optB88-vdW//r²SCAN+rVV10 run on clean ruthenium (0001) surface, reaction MoO2(acac)2 → MoO(acac)2* + O* (MoO2(acac)2 = bis(acetylacetonato)dioxomolybdenum), lateral cell area: 1.57 nm² (remark: r2SCAN+rVV10 missed its lab check on barriers; a bond of the adsorbed molecule is much longer than in the gas; an unconfirmed saddle) finished: activation energy from the adsorbed state = 0.18 eV
transition-state theory on rev-vdW-DF2//r²SCAN+rVV10 run on dried non-crystalline SiO2 featuring exposed, strained Si sites and free OH groups at an areal density of 1.4 nm⁻², reaction O-H* + Mo(PhEt)2 → O-Mo(PhEt)(PhEt·H)* (Mo(PhEt)2 = bis(ethylbenzene)molybdenum), 1.45 nm² supercell, gas pressure 10 Pa (remark: this method missed its lab check on sticking probabilities; a lower path may exist; one patch of a glass that a learned potential made; the product can fall back, so it assumes a further step that takes 1 s; the slab has a lower form; with estimated vibrations) finished: log10 of the net turnover frequency in s⁻¹ at 150 °C, neglecting competing reactions = -10.2, log10 of the net turnover frequency in s⁻¹ at 250 °C, neglecting competing reactions = -10.7, log10 of the net turnover frequency in s⁻¹ at 350 °C, neglecting competing reactions = -11.3, log10 of the net turnover frequency in s⁻¹ at 450 °C, neglecting competing reactions = -11.7
optB88-vdW//r²SCAN+rVV10 run on amorphous HfO2 with 6.7 OH per 100 Å² of surface, (cyclopentadienyl)trimethoxohafnium adsorbed on a full inhibitor layer of (dimethylamino)trimethylsilane (bound by SiMe3(NMe2) + H* → SiC3H9* + C2H7N; 2.5 per nm²), less one molecule per cell,, lateral cell area: 1.19 nm² (remark: not checked against measurements; one patch of a glass that a learned potential made) finished: E_ads of the molecule (negative = bound) = -1.65 eV
transition-state theory on r²SCAN+rVV10 run on clean copper (111) surface, reaction Ru(PhEt)(Et-chd) → Ru(Et-chd)* + PhEt* (Ru(PhEt)(Et-chd) = (1-ethyl-1,4-cyclohexadiene)(ethylbenzene)ruthenium), 1.48 nm² supercell, gas pressure 10 Pa (remark: this method missed its lab check on sticking probabilities; a by-product's leaving isn't counted; the product can fall back, so it assumes a further step that takes 1 s; the saddle may be that of another motion) finished: log10 of the net turnover frequency in s⁻¹ at 150 °C, neglecting competing reactions = 2.8, log10 of the net turnover frequency in s⁻¹ at 250 °C, neglecting competing reactions = 2.7, log10 of the net turnover frequency in s⁻¹ at 350 °C, neglecting competing reactions = 0.5, log10 of the net turnover frequency in s⁻¹ at 450 °C, neglecting competing reactions = -1.2
transition-state theory on r²SCAN+rVV10 run on bare TiN(100), ZrCl4 adsorbed on a full inhibitor layer of aniline (bound by aniline → C6H6N* + ½ H2; 4.5 per nm²), 1.78 nm² cell, gas at 10 Pa (remark: not checked against measurements; with estimated vibrations) finished: log10(equilibrium coverage) of the molecularly adsorbed species at 250 °C, as a fraction of sites and with reactions neglected = -10.7
r²SCAN+rVV10 run on bare W(110), reaction [C6H6N]* + HfI4 → I* + [C6H6N]HfI3* at a full inhibitor layer of aniline (bound by aniline → C6H6N* + ½ H2; 2.7 per nm²), 1.48 nm² cell (remark: not checked against measurements) finished: ΔE, separated reactants → adsorbed products = -1.71 eV